DFT results

Formula  Symmetry  System  Theory  Remark  ΔE_sub [eV]
SnIr4Sr2Sb3  #21  Ge dopant on a Sb site (5-fold site), 1 of 9 replaced  HSE06  doubtful: it includes the strain energy of another functional's geometry  0.02
Pd5Ba  #191  Sr dopant on a Ba site, 1 of 6 replaced  PBEsol  -  -0.10
NiCs2BrCl5  #107  Se dopant on a Br site, 1 of 4 replaced  PBEsol  doubtful  1.80
Ga3RhLa4  #25  Sc dopant on a La site (next to 7 Ga), 1 of 16 replaced  PET-OMat-S (machine-learned potential)  -  0.35